Calculated properties

* hexagonal Ti4GeC2S (P-6m2, No. 187): GGA-PBEsol intrinsic resistivity at 300 K 26.9 micro-ohm cm
* tetragonal TaAg2In (P4mm, No. 99): GGA-PBEsol intrinsic resistivity at 300 K 14.5 micro-ohm cm
* 2H-Au, started as hcp: GGA-PBEsol (remark: doubtful: two programs disagree under PBEsol) intrinsic resistivity at 300 K 2.9 micro-ohm cm [lab value: Au (fcc, Fm-3m): resistivity 2.2 μΩ cm (293 K)]
* tetragonal HfPdNi2Ge2 (P4mm, No. 99), +2% biaxial strain in the (001) plane: GGA-PBEsol intrinsic resistivity at 300 K 60.8 micro-ohm cm
* cubic Ir7Cd (Fm-3m, No. 225): r²SCAN intrinsic resistivity at 300 K 10.1 micro-ohm cm
* Ti3VC2Ge2 (P3m1): r²SCAN intrinsic resistivity at 300 K 38.2 micro-ohm cm
* tetragonal Ca4CdAs (P4/mmm, No. 123): r²SCAN intrinsic resistivity at 300 K 30.9 micro-ohm cm
* tetragonal Ti2TaPd (P4/mmm, No. 123): r²SCAN intrinsic resistivity at 300 K 22.3 micro-ohm cm
* rhombohedral Ti3Zr3Au2 (R32, No. 155), on the lattice of Ti3Nb3Au2: GGA-PBEsol intrinsic resistivity at 300 K 32.9 micro-ohm cm
* hexagonal Ru2Co (P-62m, No. 189): r²SCAN intrinsic resistivity at 300 K 28.1 micro-ohm cm
* hexagonal Zr3IrZnNiAl3 (P-6, No. 174): GGA-PBEsol intrinsic resistivity at 300 K 57.8 micro-ohm cm
* tetragonal HfVW (P4/nmm, No. 129): r²SCAN intrinsic resistivity at 300 K 44.2 micro-ohm cm